scandium bismuth oxide ScBiO4 [P2/c] by r2SCAN → volume 13 Å³ per atom